Computed values

- first transition state in the aqueous cleavage of the Sn-N bond of Sn(OH)3-NHSn(OH)3 (a cluster model of the oxidised surface of a nitride of Sn) by H2O2 (keeping its O-O bond), 3 further explicit waters, etchant at 1 mol/L, a path on which the metal first binds the new group; at this point: Sn-O forms, Sn-O breaks and H transfer: B3LYP-D4/C-PCM Sn-N distance (bond to the leaving group) 2.152 Å, magnitude of the imaginary frequency 138 cm-1, Sn-O distance (forming bond) 2.674 Å, angle between the forming bond and the bond to the leaving group 80 degrees